Compound & Space group & Case & Method & Result \\
\hline
YZnGa$_{5}$ & P4/mmm, #123 & - & WC & density of states within about 0.4 eV of the Fermi energy 0.347 states/eV per atom \\
(11-20) ordered Cd$_{0.8}$Hg$_{0.2}$S$_{0.8}$Se$_{0.2}$ surface & R3m, #160 & slab thickness = 6.2 Å & PET-OMAD-S (machine-learned potential) & specific surface energy 0.39 J m-2 \\
ordered PtS$_{1.5}$Se$_{0.5}$ & - & Te substituting for S (Te$_{\mathrm{S}}$) (site 1 of 3) in a sheet, 16.7% Te doping & HSE06 & lattice parameter a 3.611 Å; b lattice parameter 12.52 Å; thickness between the outermost atoms 2.763 Å; mean dopant-site bond length (CN = 3) 2.615 Å; relative variation of the area per atom 3.087 % \\
Fe$_{3}$NiSi$_{4}$ & R3, #146 & - & PBEsol+DMFT & largest local d moment surviving at long times in the paramagnet 0.406 μB; maximum equal-time d-shell moment 1.644 μB \\
Ag$_{2}$CdGeTe$_{4}$ & I-4, #82 & - & PET-OMat-S (machine-learned potential) & B$_{0}$ 38 GPa \\
POF & P2$_{1}$, #4 & neutral F vacancy (V$_{\mathrm{F}}$), 36-atom supercell & BEEF-vdW & net spin magnetization integrated over the cell 1 μB; max. atomic spin moment m$_{s}$ 0.373 μB \\
(100) ScMn$_{2}$Al$_{5}$ surface & I4/mmm, #139 & slab thickness = 5.9 Å & PET-OMat-S (machine-learned potential) & specific surface energy 1.56 J m-2 \\
FrCsH$_{2}$O$_{2}$ & Cm, #8 & - & PBEsol & Θ$_{D}$ (elastic) 172.1 K \\
Al$_{4}$Hf$_{2}$ZrC$_{6}$ & R-3m, #166 & - & SCAN+rVV10 & density of states within about 0.4 eV of the Fermi energy 0.121 states/eV per atom \\
Ca$_{2}$MgCu$_{4}$Si$_{3}$ & C222, #21 & La substituting for Ca (La$_{\mathrm{Ca}}$), 1/6 substitution & r²SCAN & lattice parameter a 5.816 Å; b lattice parameter 5.820 Å; unit cell dimension c 10.04 Å; mean dopant-site bond length (CN = 17) 3.235 Å; ΔV/V (per-atom volumes) 1.012 % \\
TiW$_{4}$ & I4/m, #87 & - & EAM (force field) & minimum optical phonon frequency ω$_{min}$ at the Γ point (imaginary modes negative) 127.4 cm⁻¹ \\
RbCuC$_{2}$ & P4$_{2}$/mmc, #131 & - & M05-2X & calculated widest gap in the density of states around E$_{F}$ 5.810 eV; calculated highest occupied to lowest unoccupied eigenvalue gap 5.810 eV \\